Q: What does r²SCAN give for In substitutional for Cu at the θ-CuAl2 (211) twin boundary (replacing the most tightly squeezed copper atom, one solute atom for every 0.74 nm²) (remark: not checked against measurements; a lower, rearranged form isn't counted)?
A: The E_seg relative to a substitutional site in bulk CuAl2 (negative if bound) is -0.02 eV.